| compound | symmetry | system | method | remark | result |
|---|---|---|---|---|---|
| tetragonal Ti<sub>4</sub>WIn<sub>3</sub> | P4/mmm | neutral W on the Ti site (12-fold site), calculated in a cell of 32 atoms | r2SCAN | - | average nearest-neighbor outward relaxation at the defect site -0.013 Å; maximum change in position of a host atom 0.157 Å |
| tetragonal Pb<sub>2</sub>SeTe | I4<sub>1</sub>/amd | neutral Se on the Pb site, calculated in a cell of 32 atoms | r2SCAN | - | average nearest-neighbor outward relaxation at the defect site -0.015 Å; maximum change in position of a host atom 0.255 Å |
| orthorhombic Nb<sub>12</sub>InSb<sub>3</sub> | Pmmm | neutral Nb monovacancy (site 3 of 5), calculated in a cell of 32 atoms | r2SCAN | - | average nearest-neighbor outward relaxation at the defect site 0.010 Å; maximum change in position of a host atom 0.079 Å |
| rhombohedral CdAl<sub>2</sub>SnO<sub>6</sub> | R3 | neutral Sn monovacancy, calculated in a cell of 40 atoms | r2SCAN | - | average nearest-neighbor outward relaxation at the defect site 0.163 Å; maximum change in position of a host atom 0.265 Å |
| tetragonal CaLa<sub>2</sub>SbN | P4/mmm | neutral La monovacancy, calculated in a cell of 30 atoms | r2SCAN | - | average nearest-neighbor outward relaxation at the defect site 0.127 Å; maximum change in position of a host atom 0.322 Å |
| orthorhombic Ga<sub>3</sub>AlPAs<sub>3</sub> | Pmm2 | neutral P on the Al site, calculated in a cell of 32 atoms | r2SCAN | - | average nearest-neighbor outward relaxation at the defect site 0.061 Å; maximum change in position of a host atom 0.166 Å |
| tetragonal Al<sub>3</sub>AsSb<sub>2</sub> | I-4m2 | neutral As monovacancy, calculated in a cell of 54 atoms | r2SCAN | - | average nearest-neighbor outward relaxation at the defect site -0.131 Å; maximum change in position of a host atom 0.200 Å |
| K3BiO4 | P-1 | neutral K vacancy (site 1 of 3), 32-atom cell | HSE06 | - | average nearest-neighbor outward relaxation at the defect site 0.159 Å; maximum change in position of a host atom 0.434 Å |
| CoCuAl4 | P3m1 | neutral Co vacancy, 24-atom cell | r2SCAN | doubtful: the result may have an error that comes from the set-up or the analysis | average nearest-neighbor outward relaxation at the defect site -0.065 Å |
| monoclinic Cu<sub>2</sub>HgSnSe<sub>3</sub>Te | Cm | neutral Hg on the Sn site, calculated in a cell of 32 atoms | r2SCAN | - | average nearest-neighbor outward relaxation at the defect site 0.044 Å; maximum change in position of a host atom 0.232 Å |
| trigonal GaAl<sub>3</sub>As<sub>4</sub> | P3m1 | neutral As monovacancy (site 4 of 8), calculated in a cell of 64 atoms | r2SCAN | - | average nearest-neighbor outward relaxation at the defect site -0.167 Å; maximum change in position of a host atom 0.520 Å |
| monoclinic La<sub>3</sub>GeN | C2/m | neutral La monovacancy (14-fold site), calculated in a cell of 30 atoms | r2SCAN | - | average nearest-neighbor outward relaxation at the defect site 0.098 Å; maximum change in position of a host atom 0.549 Å |
| monoclinic YPd<sub>4</sub>Zn<sub>8</sub> | C2/m | neutral Zn on the Pd site, calculated in a cell of 26 atoms | r2SCAN | - | average nearest-neighbor outward relaxation at the defect site -0.011 Å; maximum change in position of a host atom 0.131 Å |
| hexagonal Zr<sub>4</sub>C<sub>2</sub>SbS | P-6m2 | neutral Zr monovacancy (site 2 of 2), calculated in a cell of 32 atoms | r2SCAN | - | average nearest-neighbor outward relaxation at the defect site 0.136 Å; maximum change in position of a host atom 0.137 Å |
| tetragonal CsCdCl<sub>2</sub>Br | P4/mmm | neutral Br monovacancy, calculated in a cell of 40 atoms | r2SCAN | - | average nearest-neighbor outward relaxation at the defect site 0.062 Å; maximum change in position of a host atom 0.306 Å |
| CaB2H8 | P42/m | neutral Ca vacancy, 44-atom cell | PBEsol | - | average nearest-neighbor outward relaxation at the defect site -0.056 Å; maximum change in position of a host atom 0.871 Å |